First-principles data

chalcopyrite CuGaS2 [I-42d] | RPBE | formation energy: -0.53 eV/atom
rock-salt CaSe [Fm-3m] | revPBE | isotropic shear modulus: 30.3 GPa | isotropic Young's modulus: 74.0 GPa | isotropic Poisson's ratio: 0.220 | elastic constant C11: 93.8 GPa | elastic constant C12: 19.3 GPa | elastic constant C13: 19.3 GPa